We ran HSE06 on r2SCAN+rVV10 geometries on wurtzite Al0.75Sc0.25N with Mg on 12.5% of the cation sites and compensating vacancies on 4.17% of the N sites (cell relaxed to zero stress, single Al30Sc12Mg6N46 SQS, lowest-energy polarization inversion path found with no imposed uniformity, 48 f.u.) and found that its calculated bandgap energy (at the transition state) is 1.64 eV.
When the gas-phase reaction Sr(OEt)2 → Sr(OEt) + OEt is calculated with ωB97M(2)//PBE0-D3(BJ) (remark: not checked against measurements), the enthalpy of bond dissociation at 298 K is 371.0 kJ mol⁻¹.
We ran r2SCAN+rVV10 on the reaction Hf-N + NH3 → Hf-NH2 + H-N of one molecule with one Hf-N bond in Hf2Si2O5N2 in the amorphous state (at one 2.06 Å bond picked for a low transition state, with the attacked Hf bonded to 3 O and 2 N, and the leaving N to 4 Hf at angles of 94°, 103° and 136° to the bond, in the product) (remark: a learned potential made the glass; other bonds change too; the attacked bond doesn't fully break) and found that its QTAIM charge of the attacked Hf center is 2.58 e, its Bader charge of the leaving nitrogen is -1.68 e, its Bader charge of the molecule-derived N is -1.46 e and its q_Bader(transferred H) is 0.42 e.
We ran r2SCAN-D4//ωB97X-D3(BJ) on the gas-phase dissociative ionization e⁻ + HO2 → OH + O⁺ + 2 e⁻ (parent molecule: hydroperoxyl radical) (remark: not checked against measurements) and found that its thermochemical reaction threshold ΔE(0 K) is 16.64 eV.
We ran r2SCAN+rVV10 on HfO2 (polar orthorhombic Pca2₁) doped with Mg on 3.12% of the cation sublattice and charge-balanced by vacancies on 1.56% of O sites (in-plane lattice fixed to the polar phase's (111) plane at +2% biaxial strain, most stable orientation of this phase, one Hf31MgO63 special quasirandom structure) and found that its V per cation is 33.88 Å3 and its (σxx + σyy)/2 with z along the plane normal, tensile positive is 7.0 GPa.
When one impact of a neutral 6.8 eV Xe atom on Pt(111) without adsorbates (projectile launched 30° from the normal, aimed to miss one top-layer platinum atom by 0.85 Å and another by 1.93 Å, 0 K substrate) is calculated with r2SCAN molecular dynamics (remark: not checked against measurements; one trajectory, not a mean), the final kinetic energy of the scattered Xe atom is 2.48 eV, the final-to-initial energy ratio of scattered Xe is 36.4 %, the off-normal exit angle of the reflected Xe projectile is 36 degrees and the lab-frame scattering angle of reflected Xe w.r.t. its incident direction is 116 degrees.
When the reaction Ru(C2H5)Cp(CO)2* → Ru(cyclo[CCHCHCHCH])(C2H5)(CO)2* + H* on Ru(10-15) precovered with 8.9 NH per nm² (1.69 nm² cell) is calculated with rev-vdW-DF2, the C-H separation at the saddle point for the dissociating bond is 1.49 angstrom, the transition-state imaginary-mode wavenumber with immobile slab atoms, sign dropped is 844 cm^-1, the transition-state net Bader charge of the adsorbate is -0.83 e and the zero-point vibrational energy correction to the forward reaction barrier is -0.22 eV.
When the reaction GeCl4(g) → GeCl3* + Cl* (dissociative adsorption; GeCl3 goes to the Ge atom and Cl to the Si atom) at the two atoms of one dimer (bare Si and bare Ge) on 2×1-reconstructed Si(001), otherwise H-terminated (A = 2.36 nm² per surface cell) is calculated with r2SCAN+rVV10 (remark: not checked against measurements), the adsorption energy before reaction (negative if bound) is -0.42 eV and the reaction energy from separated reactants to product is -3.07 eV.
When gaseous TiHF (name: fluorohydridotitanium) is calculated with ωB97M-V//ωB97X-D3(BJ), the multiplicity of the most stable spin state is 3.
We ran r2SCAN+rVV10 on polar orthorhombic (Pca21) Hf0.5Zr0.5O2 with Y on 6.25% of the cation sites and compensating vacancies on 1.56% of the O sites (clamped to the polar phase's (111) plane at +3% biaxial strain, in its own lowest orientation, one quasi-random Hf15Zr15Y2O63 cell) and found that its V per cation is 34.95 Å3 and its (σxx + σyy)/2 with z along the plane normal, tensile positive is 8.1 GPa.
We ran rev-vdW-DF2//r2SCAN+rVV10 on HfCl4 on clean hexagonal La2O3(0001) (molecular adsorbate, areal density 0.83 nm⁻²) (remark: not checked against measurements) and found that its adsorbate binding energy Eb (more negative = stronger binding) is -2.43 eV.
When the reaction [C6H6N]* + MoOF4 → F* + [C6H6N]MoOF3 at a full inhibitor layer of aniline (bound by aniline + OH* → C6H6N* + H2O; 4.5 per nm²) on amorphous Al2O3 with 7.2×10¹⁴ OH/cm² (1.11 nm² periodic slab, gas held at 10 Pa) is calculated with transition-state theory on rev-vdW-DF2//r2SCAN+rVV10 (remark: not checked against measurements; from a constrained structure, not a true saddle; in the adsorbed product the ligand only bridges to the surface; one patch of a glass that a learned potential made; the slab has a lower form; the top may be a constrained point on the way into the layer; with estimated vibrations), the common logarithm of the rate coefficient for the reverse process (per second) at 400 °C is 7.9.
When rutile TiO2 with 2 Al for Ti and 1 O vacancy in 8 formula units (lowest arrangement found, (110) film strained 50% of the way to the lattice of MoO2, space group Cm, the ideal rutile cell's axes a ≤ b) is calculated with r2SCAN+rVV10 (remark: this method missed its lab check; the cell is polar, so this may be a frozen ferroelectric's response; r2SCAN+rVV10 missed a lab check of how strain shifts anatase's soft mode; undoped rutile TiO2 comes out much too soft), the soft-mode frequency (E ∥ a) is 219 cm^-1, the soft phonon frequency for polarization along b is 219 cm^-1, the soft-mode frequency ωs in the c direction is 116 cm^-1, the fractional soft-mode contribution to ε_ion along a is 0.32, the soft-mode fraction of the ionic dielectric constant along b is 0.32 and the fractional soft-mode contribution to ε_ion along c is 0.31.
We ran scalar-relativistic CCSD(T) on an isolated pair of neutral Ga and Sn atoms (lowest electronic state found, relative to the separate atoms) (remark: not checked against measurements) and found that its interaction energy at a separation of 1.4 Å is 27.75 eV, its interaction energy at a separation of 1.5 Å is 17.84 eV, its interaction energy at a separation of 1.6 Å is 11.31 eV, its interaction energy at a separation of 1.8 Å is 3.964 eV, its interaction energy at a separation of 2 Å is 0.681 eV and its interaction energy at a separation of 2.2 Å is -1.031 eV.
When the short-circuited MoN(0001)/Pca2_1-Hf0.5Zr0.5O2(001)/MoN(0001) heterostructure with each electrode terminated by its Mo plane (ferroelectric: ordered alloy, 8 cation layers, single domain, electrodes: NiAs-type MoN strained to the ferroelectric, interfaces: abrupt, polarization reference: cubic fluorite) is calculated with TASK on r2SCAN+rVV10 geometries (remark: the same calculation in r2SCAN+rVV10 missed its lab check; the electrode is strained by up to 8.1%; includes any change in the interface's bonding), the ΔΦB for electrons (P away from electrode − P toward electrode) is -0.81 eV.
When dissolved Ag in TaSi2 (space group P6222) (rich limits set by the pure elements or spontaneous vacancies, ignoring other compounds) is calculated with optB86b-vdW on r2SCAN geometries (remark: the same calculation in r2SCAN missed its lab check; this route is in doubt), the activation energy for Ta-vacancy-mediated diffusion at equilibrium under Ta-rich conditions, referenced to the most stable site is 10.83 eV and the activation energy for Ta-vacancy-mediated diffusion at equilibrium under Si-rich conditions, referenced to the most stable site is 7.43 eV.
When 4H-SiC (P63mc) with As on 1.56% of the C sites (7.6×10²⁰ cm⁻³) (periodic array of neutral dopants, site beside 4 Si (hexagonal), at the undoped r2SCAN lattice, site symmetry 3m, no spin-orbit coupling) is calculated with HSE06 on r2SCAN geometries (remark: not checked against measurements; another form is close in energy, and other methods may prefer it), the number of delocalised electrons contributed per dopant is 1.
When the conversion of H2O* and O* into 2 OH* on CoSi2(110) terminated by both cobalt and silicon is calculated with optB88-vdW//rev-vdW-DF2 (remark: not checked against measurements), the surface reaction energy ΔE, each adsorbate in its own cell is -0.17 eV.
When a Sb dopant on a Si site in beta-silicon nitride (space group P6_3/m, hexagonal) (charge 0, spin 1/2, about Cs symmetry, nucleus: N with 3 Si at 1.71 to 1.74 Å, 4.54 Å from the atom with the most spin, mean of 2 alike) is calculated with HSE06 (remark: this charge is never the stable one), the isotropic hyperfine parameter A_iso of ¹⁴N is 4.88 MHz, the axial part b of the ¹⁴N hyperfine interaction (A∥ = a_iso + 2b) is 0.42 MHz, the CQ(¹⁴N) is -2.08 MHz, the quadrupole asymmetry parameter is 0.38, the atomic spin population (Voronoi partitioning) is 0.009 electrons and the atomic s spin population ρs (PAW sphere) is 0.002 electrons.
We ran ωB97M-V//ωB97X-D3(BJ) on gaseous S(OH)(OEt) (name: ethoxo(hydroxo)sulfur) and found that its S 3p component of the MO emptied upon vertical ionization is 79 %, its O 2p component of the MO emptied upon vertical ionization is 14 % and its RMS radius of the orbital vacated by vertical ionization is 1.4 angstrom.
When an isolated slab with 5 metal-atom layers built from bulk Fm-3m HfO2 in the (111) orientation (at -3% biaxial strain, bare, held to its symmetry) is calculated with one-shot HSE06 on r2SCAN+rVV10 orbitals and geometries (remark: not checked against measurements; keeps its phase only while its symmetry is held; the k-mesh can miss a band edge), the ionization energy averaged over both surfaces is 8.25 eV, the electron affinity referenced to the mean vacuum level of the two surfaces is 2.48 eV and the calculated bandgap energy (counting any surface states) is 5.77 eV.
When the Σ29 (520)[001] symmetric tilt grain boundary in bcc Ta is calculated with PBEsol + spin-orbit coupling + Landauer transport (remark: the same calculation in r2SCAN missed its lab check), the area-normalized resistance is 0.717 fΩ m², the mean electron reflection probability is 56.2 % and the conductance per area from the Landauer formula is 0.7840 ×10¹⁵ S/m².
When H2 on free-standing monolayer MoS2 with 1/16 of the top-layer S atoms removed (coverage 0.72 per nm², reacted: split into 2 × H (on Mo), 1 H-H bond opened) is calculated with ωB97M-V//r2SCAN+rVV10 (remark: not checked against measurements; other products may be lower), the reactive chemisorption energy, gas-phase reference (negative = exothermic) is -0.59 eV.
We ran CCSD(T)//ωB97X-D3(BJ) on the gas-phase dissociation Se(SiMe3)Cl → SeCl + SiMe3 (remark: not checked against measurements) and found that its ΔE_diss(0 K) is 3.38 eV.
When perovskite SrTiO3 with 1 Sc for Ti and 1 F for O in 8 formula units (lowest arrangement found, stress-free, space group Cm, pseudocubic axes a ≤ b ≤ c) is calculated with LDA (remark: the same calculation in PBEsol on the r2SCAN+rVV10 structure missed its lab check), the ε∞ along a is 5.64, the ε∞ along b is 5.94 and the optical dielectric constant along the c axis is 5.94.
We ran rev-vdW-DF2 on the fragmentation of adsorbed SiH3SiH2SiH2 into SiH2SiH2 and SiH3 adspecies on Si-terminated TiSi2(111), Strukturbericht C54 (remark: this method missed its lab check) and found that its activation barrier relative to the adsorbed reactant is 0.35 eV.
When Si4 Zr5 (space group P4_12_12, tetragonal) is calculated with rev-vdW-DF2, the closest Si–Si separation is 2.515 angstrom, the shortest Si-Zr interatomic distance is 2.635 angstrom and the closest Zr–Zr separation is 3.057 angstrom.
When the reaction [C4H10O3P]* + Ru(tmm)(CO)3 → [C4H10O3P]Ru(tmm)(CO)2* + CO (Ru(tmm)(CO)3 = tricarbonyl(trimethylenemethane)ruthenium) at a full inhibitor layer of butylphosphonic acid (bound by BuPO3H2 → PC4H10O3* + ½ H2; 5.4 per nm²) on clean (111) facet of Cu (1.48 nm² periodic slab, gas held at 10 Pa) is calculated with transition-state theory on rev-vdW-DF2//r2SCAN+rVV10 (remark: not checked against measurements; from a constrained structure, not a true saddle; the final products' energy is unknown; with estimated vibrations), the log10 of the net turnover frequency in s⁻¹ at 150 °C, neglecting competing reactions is -64.7, the log10 of the net turnover frequency in s⁻¹ at 250 °C, neglecting competing reactions is -52.5 and the log10 of the net turnover frequency in s⁻¹ at 350 °C, neglecting competing reactions is -44.1.
We ran RPBE on r2SCAN+rVV10 geometries on Al single atom + V_Se(top) in free-standing InSe monolayer (remark: not checked against measurements; a trap on the path costs more to leave; from below, a trap on the path costs more to leave) and found that its Eb(top→bottom) through the sheet, referenced to the landing site is 0.88 eV and its activation energy for passing through the sheet from below, starting from the landing site is 0.90 eV.
We ran LAK on r2SCAN geometries on an In atom (neighbours O at 2.12, 2.12, 2.18, 2.19 and 2.23 Å; nearest metal Ga at 3.30 Å; 5.07 Å from the defect) at an O vacancy (charge +1; the missing O was bonded to 4 In; nearest metals In at 2.0 Å, In at 2.2 Å, In at 2.3 Å, In at 3.0 Å and Ga at 3.2 Å) in amorphous In-Ga-O with In:Ga = 3:1 (remark: not checked against measurements; a learned potential made the glass; it may ionize in a larger cell; the isotropic part lacks core polarization; this form is never the stable one in HSE06) and found that its isotropic hyperfine parameter a for In-115 is 123 MHz, its ¹¹⁵In HFCC (smallest-magnitude principal component) is 123 MHz, its intermediate-magnitude principal value of the ¹¹⁵In hyperfine tensor is 123 MHz and its largest-magnitude eigenvalue of the In-115 hyperfine matrix is 124 MHz.
We ran LAK on lithium monoboride (LiB) (space group P6_3/mmc, hexagonal) (remark: not checked against measurements; the lattice has imaginary phonons at 295 K in one or more functionals) and found that its Fermi surface area (both spin channels included) is 17.4 Å⁻², its average Fermi velocity is 8.72 ×10⁵ m/s and its electronic density of states at the Fermi energy, N(EF) is 0.173 states/(eV atom).
We ran r2SCAN+rVV10 on the (110) surface of cubic (fluorite, Fm-3m) CeO2 (with water at a chemical potential of -1.0 eV from a free molecule's energy at 0 K, lowest termination found) (remark: this method missed its lab check) and found that its surface energy is 1.30 J/m².